Calculated properties

compound	space group	system	method	remark	DOS at EF [states/(eV atom)]
orthorhombic rhodium monosilicide (RhSi)	Pnma	randomly distributed N_Rh substitutional defects, concentration 12% on the rhodium sublattice, 6.0 per 100 sites overall	LDA on PBEsol geometries	many defects may have changed form on relaxing	0.31